When a surface Si atom (bonded to 3 C, and to N of the adsorbate; level with the adsorbate-free surface's top heavy atom) beside intact adsorbed pyridine on bare 4H-SiC(11-20) (coverage 0.93 per nm²) is calculated with r2SCAN on r2SCAN+rVV10 geometries, the Bader atomic charge q(Si) in the electronic ground state is 2.87 e and the q$_{Bader}$(Si) with the core hole (hole charge included) is 2.17 e.